First-principles data

| crystal | space group | functional | remark | formation energy from the elements [eV per atom] |
|---|---|---|---|---|
| HfWCu4 | F-43m | HSE06 | doubtful | 0.22 |
| rhombohedral Au2TlBiCl6 | R-3 | r²SCAN | doubtful: it relaxed to a cell whose proportions differ from the given one's by over 8% | -0.71 |
| tetragonal Ca2Sn2SiP | P4mm | HSE06 | doubtful: it includes the strain energy of another functional's geometry | -0.43 |
| monoclinic yttrium(III) selenide | C2/c | GGA-PBEsol | - | -1.88 |
| tetragonal Ga2AlP2Sb | I-4m2 | AM05 | doubtful: it includes the strain energy of another functional's geometry | -0.30 |
| rhombohedral Be3ZnS3Se | R3m | BEEF-vdW | - | -0.91 |
| tetragonal Ti2Mo2C3 | I4/mmm | vdW-DF-cx | - | -0.46 |
| KBeSb | P63/mmc | GGA-PBEsol | - | -0.22 |
| tetragonal Mg3Sc4Al | P4/mmm | rSCAN | - | -0.17 |
| tetragonal In4NPAs2 | I-4 | LDA | - | -0.14 |
| In2S2Se | I41md | GGA-PBEsol | - | -0.51 |
| rhombohedral titanium tin carbide | R3m | RPA@r²SCAN | - | -0.74 |